Computed values

1. gas-phase dissociation Co(tBu-dad)2⁻ → Co(tBu-dad) + tBu-dad⁻, tBu-dad: 1,4-di-tert-butyl-1,4-diazabutadiene: ωB97M-V//ωB97X-D3(BJ) (remark: not checked against measurements; spin-contaminated; a ground state's spin is unsure) dissociation energy D_0 3.92 eV
2. Si0.5Ge0.5(100)-(2×1):Cl with one Cl per dimer atom, Cl atom (bonded to Si of the surface; Cl-surface Si 2.06 Å) of reacted Cl2 (split into 2 × Cl (on Si)), coverage 0.82 per nm²: PBEsol ΔSCF on r²SCAN+rVV10 geometries (remark: not checked against measurements; one random arrangement of the alloy; other products may be lower) Cl 2p3/2 binding energy shift relative to Cl bonded to Cl in gas-phase Cl2 -3.24 eV
3. interstitial Ni in amorphous ZrSiO4, charge +2, Fermi level at mid-gap, mean over cells' lowest sites: r²SCAN+rVV10 on r²SCAN geometries (remark: not checked against measurements; a learned potential made the glass) solution energy relative to bulk Ni 0.22 eV, solution energy relative to a free nickel atom -4.63 eV
4. polar orthorhombic (Pca21) ZrO2 with N on 1.56% of the anion sites and Cl on 1.56% of the anion sites, stress-free, Zr32O62NCl cell: HSE06 (remark: not checked against measurements) B_VRH 199 GPa, modulus of rigidity (Hill average) 105 GPa
5. the aqueous cleavage of the Si-Ge bond of Si(GeH3)2(OH)-GeH3 (a cluster model of SiGe) by acid hydrolysis with H3O⁺, 3 further explicit waters, etchant at 1 mol/L, direct path with no adduct: ωB97M-V/SMD//B3LYP-D4 (remark: this method missed its lab check; the change with temperature is unreliable; probably too high, as the hydronium must stay beside the bond; ωB97M-V's barriers for Ge and SiGe are far above those from measured etch rates) Gibbs free energy barrier at 80 °C (largest rise from the reactants or any preceding minimum) 151.3 kJ/mol, log10 of the Eyring rate constant per bond (s⁻¹) at 80 °C and 1 M etchant -9.5, Gibbs free energy barrier at 160 °C (largest rise from the reactants or any preceding minimum) 169.2 kJ/mol, log10 of the Eyring rate constant per bond (s⁻¹) at 160 °C and 1 M etchant -7.5
6. monoclinic Ga2O3, Li_Ga–Be_Ga pair, in its lowest form at each charge: DD-r²SCAN (remark: the supercell may bias an open shell's anisotropy; not checked against measurements) lowest eigenvalue of the elastic dipole tensor in charge state -2, with the Fermi level at the VBM (positive for lattice expansion) -7.0 eV, second-largest principal value of the elastic dipole tensor Pij at q = -2 with the Fermi level at the valence band edge (positive sign for expansion) -2.9 eV, elastic dipole tensor, max. principal value (q = -2, EF at VBM, > 0 for expansion) -0.7 eV
7. amorphous In-Ga-Zn oxide (In:Ga:Zn = 3:1:1), O atom (neighbours In at 2.09 Å (which has 6 O), In at 2.12 Å (6 O), In at 2.15 Å (6 O)), defect-free, quenched sample 5, 1 eV broadening, energy scale calibrated to ZnO's measured peak: r²SCAN with half a core hole (remark: such values missed their lab check; a learned potential made the glass) onset energy of the oxygen K-edge NEXAFS spectrum at the 0.25 Mb level 531.23 eV, centroid energy of the O K-edge absorption spectrum between 528 and 548 eV 538.43 eV, energy of the 1st of 2 peaks in the oxygen K-edge X-ray absorption spectrum 533.1 eV, O K-edge absorption peak energy (2nd of 2 peaks) 538.7 eV
8. (0001)-oriented α-Al2O3 with a hydroxylated surface, 15.3 bridge-bonded OH per nm², reaction O-H* + SiMe3(OEt) → O-SiMe3* + EtOH (first ligand exchange), 1.37 nm² cell: RPBE//r²SCAN+rVV10 (remark: r2SCAN+rVV10 missed its lab check on barriers) E_rev‡, largest minimum-to-saddle rise 0.04 eV
9. Sb in place of Si at the coincidence-lattice heterointerface of C54 TiSi2(001) and a graphene bilayer, one solute atom per 0.59 nm², matched at 1:4 surface cells, rotated by 0.1°, graphene strained by -2.8% and -3.4%, with a the shortest axis and c the longest: rev-vdW-DF2 (remark: the same calculation in r2SCAN missed its lab check; an idealized interface, with no sites tried inside the graphene; the fracture surfaces are metastable) Δ(2γ_int) per solute atom in the Rice-Wang model, solute on the TiSi2 fracture surface (negative = embrittling) -0.17 eV
10. (0001)-oriented β-Si3N4 with 6.0 NH2 and 6.0 NH surface species per nm², band of the antisymmetric Si-N stretch of N bonded to Hf and two Si (one mode per cell) at the reacting site after the step N-H* + HfBr4 → N-HfBr3* + HBr, 1.5 nm² cell: rev-vdW-DF2 (remark: the product may have lower forms) average length of the stretching bonds 1.713 Å
11. IrAl3 (P63/mmc), Na3As-type structure, in shear on (0001) along [-12-10], other stresses relaxed: r2SCAN shear component of the Cauchy stress at an imposed shear strain of 1.4% 0.83 GPa, shear component of the Cauchy stress at an imposed shear strain of 3.5% 2.07 GPa, shear component of the Cauchy stress at an imposed shear strain of 7% 4.07 GPa, shear component of the Cauchy stress at an imposed shear strain of 10.5% 6.00 GPa, shear component of the Cauchy stress at an imposed shear strain of 14% 7.88 GPa, shear component of the Cauchy stress at an imposed shear strain of 17.5% 9.46 GPa
12. the reaction N2O* → NO* + N* on Mo(110) precovered with 4.5 N(CH3)2 per nm², 1.12 nm² cell: RPBE//rev-vdW-DF2 (remark: the layer rearranges into a higher form than its reference, and a lower one may exist; no saddle, as the path falls straight to the products) energy of the highest point on the proposed reaction path with respect to the isolated adsorbed products 2.22 eV
13. zinc-blende ZnS, Sn_Zn defect: r²SCAN with HSE06 band edges (remark: such peaks were too low in GaN) PL band maximum ħω_max for radiative capture of a VBM hole in charge state 0 1.21 eV
14. free monolayer of h-BN, one impact of a neutral 5 eV O atom, incident along the normal, aimed at a point 0.1 Å from the highest B atom, on a line that passes 0.10 Å from B at the top and 1.38 Å from N at the top, slab at 0 K, depths below the host's highest atom, negative above it: r²SCAN molecular dynamics (remark: the total energy wasn't well conserved; one trajectory, not a mean) potential energy change at 112.4 fs 1.99 eV
15. bare Ni(111), reaction Ti(NMe2)4 → Ti(NMe2)3* + NMe2* (dissociative adsorption), 0.83 nm² cell: r²SCAN+rVV10 ZPE contribution to the adsorption energy of the precursor state before reaction 0.00 eV, ZPE contribution to the overall reaction energy, from the separated reactants to the product 0.01 eV
16. an extra Ag atom in porous organosilicate glass (SiCOH) with two methyl groups to three Si, mean over cells' lowest sites: PBEsol on r²SCAN geometries (remark: not checked against measurements; the glass is a bond-switching model) (+/0) CTL above the VBM 3.36 eV, acceptor ionization energy (0/−) 3.93 eV
17. amorphous HfO2/amorphous InGaZnO4 heterostructure, O atom (bonded to 1 H at 1.00 Å and 3 Hf at 2.15 to 2.29 Å; bonded to the added H; 3.5 Å into the amorphous HfO2 from the interface) at an O vacancy with added H (charge +3; 2.7 Å into the amorphous HfO2 from the interface) in a stack: PBEsol ΔSCF on HSE06 geometries (remark: atoms' shifts narrowly missed their lab check; one small model of the interface; includes a wider rearrangement of the stack; atoms move off their sites; the passivant doesn't stay bonded at the defect) O 1s core-level shift relative to the same atom in the defect-free structure 1.33 eV, ΔEB^initial(O 1s) vs. the same atom without the defect 0.85 eV, core-hole screening contribution to the O 1s shift with respect to the same atom in the absence of the defect 0.48 eV
18. AlN (P63mc, No. 186), cleavage fracture on a (10-10) plane decorated with Te_N substitutional defects, wurtzite structure, 1.62 Te per nm² or 1 per 4 primitive cells of the plane, neutral cell, cut between atomic planes 1.79 Å apart, with Al and N outermost on both sides: r²SCAN+rVV10 on r²SCAN geometries (remark: not checked against measurements) change in work of separation per Te solute atom vs. the undoped crystal, without surface relaxation -4.97 eV, rigid-block cohesive strength estimated at the separation of maximum traction in r2SCAN 38.8 GPa, relative change in cohesive strength vs. the pure crystal (estimated at the r2SCAN peak-stress separation) -14.4 %
19. wurtzite CdS (P63mc) with Br on 1.39% of the S sites (2.8×10²⁰ cm⁻³), periodic array of neutral dopants, at the undoped r2SCAN+rVV10 lattice, no spin-orbit coupling: r2SCAN (remark: not checked against measurements) rms electron–impurity matrix element times supercell volume at momentum transfer 0.31 Å⁻¹, 0.46 eV from the band edge 130 eV Å³
20. a-GaZnO (Ga:Zn = 1:2), O atom (bonded to 1 Ga and 2 Zn; 3.57 Å from the defect) at an O vacancy holding two H (charge +2; as one H on metal and a hydroxyl; the missing O was bonded to 1 Ga and 3 Zn; nearest metals Ga at 1.7 Å, Zn at 2.3 Å, Zn at 2.8 Å, Zn at 3.0 Å and Zn at 3.4 Å): LAK on r²SCAN geometries (remark: such values missed their lab check; a learned potential made the glass) nuclear quadrupole coupling constant C_Q of ¹⁷O -3.32 MHz
21. amorphous InGaZnO4 of low density (5.24 g/cm³), O atom (neighbours Ga at 1.85 Å (which has 4 O), In at 2.06 Å (4 O), In at 2.10 Å (4 O); 2.82 Å from the defect) at an O vacancy with one H 3.7 Å away (charge -1; as H on metal; the missing O was bonded to 1 In and 2 Zn; the metals nearest to the vacant site are In at 1.7 Å, Zn at 1.8 Å, Zn at 1.9 Å, Zn at 2.5 Å and Zn at 3.2 Å): HSE06 on r²SCAN geometries (remark: such values missed their lab check; a learned potential made the glass; metals trap two of the electrons, and in HSE06 such forms are almost never as stable as charge +1) nuclear quadrupole coupling constant C_Q of ¹⁷O 4.50 MHz, EFG asymmetry parameter η 0.23
22. GaAl3P4 (P-43m, No. 215), Ca_Ga defect, an ordered alloy: r2SCAN net atomic charge of Ca from Bader analysis, defect charge state -1 1.42 e
23. Ir(100) with adsorbed CH3F: optB88-vdW//rev-vdW-DF2 (remark: the same calculation in rev-vdW-DF2 missed its lab check on binding energies) free energy of adsorption with harmonic vibrational contributions at 200 °C and 10 Pa 0.70 eV, free energy of adsorption with harmonic vibrational contributions at 300 °C and 10 Pa 0.89 eV, free energy of adsorption with harmonic vibrational contributions at 400 °C and 10 Pa 1.08 eV
24. non-crystalline In–Ga–Zn oxide with [In]:[Ga]:[Zn] = 1:1:2, O atom (neighbours Zn at 1.88 Å (which has 3 O), Zn at 1.93 Å (5 O), Zn at 1.94 Å (4 O); 3.32 Å from the defect) at an O vacancy (charge 0; the missing O was bonded to 2 In and 2 Zn; nearest metals Zn at 1.7 Å, In at 2.0 Å, In at 2.1 Å, Zn at 2.4 Å and In at 3.2 Å): r²SCAN with half a core hole (remark: such values missed their lab check; a learned potential made the glass) O K-edge onset energy relative to that of the same atom in the defect-free cell -0.34 eV, centre-of-gravity shift of the O K-edge absorption spectrum with respect to the same atom in the defect-free cell 0.24 eV
25. baddeleyite-type HfO2, Ti_Hf–F_O pair, charge 0, spin 1/2, on the O site with 3 Hf at a mean 2.08 Å, about C1 symmetry, nucleus: Hf with 7 O at 2.05 to 2.26 Å, 3.57 Å from the atom with the most spin: r²SCAN on HSE06 geometries (remark: hardly checked against measurements for such a metal; the isotropic part lacks core polarization) A_iso(¹⁷⁷Hf) 3.22 MHz, dipolar ¹⁷⁷Hf hyperfine coupling constant T (A∥ = a_iso + 2T) 0.15 MHz
26. interstitial hydrogen near the GeO2/Ge(001) heterointerface, 7.7 Å into the Ge from interface 2, bonded to 2 Ge at charge +1, bonded to 1 Ge at charge -1: TASK (remark: one site in one model; its depth differs with its charge; the same calculation in HSE06 missed its lab check) thermodynamic charge-state transition energy (+1/-1) from the top of the germanium valence band 0.29 eV
27. O on N's site with added H near the interface of Al2O3 on GaN(0001), 6.2 Å into the GaN from interface 2, the N face, (000-1), of GaN against Al2O3: r2SCAN (remark: one site in one model; the passivant doesn't stay bonded at the defect; the same calculation in HSE06 missed its lab check) +2/0 trap level above the GaN valence band edge 1.65 eV
28. H_i in a-Ga-Sn-O (Ga:Sn = 1:1), mean over sites: HISS (remark: a learned potential made the glass; leaves out levels buried in the valence band, so may be too shallow) occupied Kohn-Sham level of H relative to the CBM, charge state -1 -2.82 eV
29. Ni(Me-amd)2 adsorbed on Al/Ni-terminated NiAl(110) precovered with 5.5 C2H5 per nm², 1.64 nm² cell, Me-amd: N,N'-dimethylacetamidinate: rev-vdW-DF2 (remark: this method missed its lab check on clean surfaces; the layer rearranges into a lower form than its reference; it binds differently on the clean surface) shift in adsorption energy vs. the clean surface (positive if weaker) 2.55 eV
30. gaseous AlMe(NMe3), name: methyl(trimethylamine)aluminium: binary-encounter-Bethe (BEB) theory on G0W0 levels//ωB97X-D3(BJ) (remark: this method missed its lab check) peak total electron-impact ionisation cross-section 19.3 Å²
31. Ge(100)-(2×1) slab with one H per dimer atom, after 1.6 HCl molecules per nm² are adsorbed, removal of one surface atom as GeCl2(g), 1.28 nm² cell: r²SCAN+rVV10 (remark: not checked against measurements; a rebuilt layer, which a real surface needn't reach; an upper bound) E_removal (easiest site found, any ligands from the surface) 3.64 eV
32. As substituting for Si at the metastable form of the coincidence interface of C54 TiSi2(001) with N-terminated wurtzite AlN(000-1), substituting for Si 3.2 Å from the interface plane, one solute atom per 0.79 nm², matched at 4:9 surface cells, rotated by 0.1°, AlN strained by 2.5% and 1.9%, with a the shortest axis and c the longest: r2SCAN (remark: not checked against measurements; an idealized interface, with no sites tried inside the AlN; the clean interface may be only metastable) segregation energy relative to a substitutional site in bulk TiSi2 (negative = favorable segregation) -0.18 eV